r²SCAN+rVV10//rev-vdW-DF2 gives MoCl2 adsorbed on Mo(110) precovered with 7.1 Cl per nm² (1.12 nm² cell) (remark: the same calculation in rev-vdW-DF2 missed its lab check on clean surfaces; the layer rearranges into a higher form than its reference, and a lower one may exist) a formation energy relative to Mo(s), HCl(g) and H₂(g) of -1.27 eV and an adsorption energy relative to that on the clean surface (positive = destabilized) of 1.82 eV.
RPBE//rev-vdW-DF2 gives MoO₂(NH₃)Cl₂ on Mo/N-terminated β-Mo₂N(001) (remark: the same calculation in rev-vdW-DF2 missed its lab check) a formation energy relative to Mo(s), HCl(g), NH₃(g), H₂O(g) and H₂(g) of -5.02 eV.
optB88-vdW//rev-vdW-DF2 predicts that NBN adsorbed on Rh(211) (remark: the same calculation in rev-vdW-DF2 missed its lab check) has an E_form (ref. NH₃(g), BH₃(g), H₂(g)) of -1.11 eV.
optB88-vdW//rev-vdW-DF2 gives CHNH₂(ads) on NiSi(111) with Ni/Si termination (remark: the same calculation in rev-vdW-DF2 missed its lab check) an E_form (ref. CH₄(g), NH₃(g), H₂(g)) of 0.44 eV.
RPBE//rev-vdW-DF2 predicts that the Al(CH₃)/Ru(101̄5) adsorption system (remark: the same calculation in rev-vdW-DF2 missed its lab check) has a formation energy relative to Al(s), CH₄(g) and H₂(g) of -1.24 eV.
rev-vdW-DF2 gives CH₂NH₂ on the Si-terminated C49-TiSi₂(021) surface (a < c < b) (remark: this method missed its lab check) an E_form (ref. CH₄(g), NH₃(g), H₂(g)) of -0.01 eV.
HISS gives F on O's site in amorphous In-Ga-Zn oxide (In:Ga:Zn = 2:3:1) (at an O site originally bonded to Ga at 1.85 Å, Ga at 2.02 Å, In at 2.09 Å, Fermi level at the conduction band minimum, against ½F2 and ½O2) (remark: a learned potential made the glass; not checked against measurements; one site in one model) a defect formation energy, q = +1 of -1.30 eV and a defect formation energy, q = -1 of 0.88 eV.
HSE06 (relaxed in HSE06) gives molecular N₂ trapped interstitially in an amorphous In/Ga/Zn oxide, In:Ga:Zn = 1:2:1 (at a site beside a void where it rests at charge 0 as an N2 molecule, with N bonded to no metal, and N bonded to Zn at 2.46 Å, Fermi level at the conduction band minimum, against N2 gas) (remark: a learned potential made the glass; not checked against measurements; without dispersion; one site in one model) a defect formation energy, q = 0 of 0.85 eV.
optB88-vdW//rev-vdW-DF2 predicts that AlH2(N(CH3)3) adsorbed on Al/Ni-terminated NiAl(110) (remark: the same calculation in rev-vdW-DF2 missed its lab check) has an energy of formation from Al(s), CH₄(g), NH₃(g) and H₂(g) of 0.72 eV.
r²SCAN+rVV10//rev-vdW-DF2 predicts that HfCp adsorbed on Hf/N-terminated HfN(100) (remark: the same calculation in rev-vdW-DF2 missed its lab check; the program warned about an electronic state) has a formation energy relative to Hf(s), CH₄(g) and H₂(g) of 5.63 eV.
HISS predicts that substitutional N at the O site in amorphous Ga₂O₃ (at an O site originally bonded to Ga at 1.86 Å, Ga at 1.86 Å, Ga at 1.91 Å, Fermi level at the conduction band minimum, against ½N2 and ½O2) (remark: a learned potential made the glass; not checked against measurements, and a related check on crystals missed; a single hole may be bound too weakly; one site in one model) has a defect formation energy, q = 0 of 5.08 eV.
HSE06 gives Cl-doped amorphous Ga-Zn-O (one Cl_O, Ga:Zn = 2:1) (at an O site originally bonded to Ga at 1.86 Å, Ga at 1.92 Å, Ga at 2.02 Å, Fermi level at the conduction band minimum, against ½Cl2 and ½O2) (remark: a learned potential made the glass; not checked against measurements; one site in one model) a defect formation energy, q = +1 of 2.43 eV and a defect formation energy, q = -1 of 2.50 eV.